formula; space group; system; functional; result
CePdIn4; Cmcm; (1 1 1) facet; r²SCAN; surface energy γ 0.94 J/m2
TeSe2; C2; -; rev-vdW-DF2; mean atomic volume 27.5 Å³/atom
Li4BiFeTe2O12; P1; (0 1 -2) facet; r²SCAN; surface energy γ 0.93 J/m2
La3SbN2; Pmmn; -; r²SCAN; heat of formation -1.55 eV per atom